1. gaseous BiOF⁺, doublet, cation of: fluorooxobismuth: ωB97X-D3(BJ) r(Bi-O) 2.012 Å, r(Bi-F) 1.941 Å, angle F-Bi-O 92 °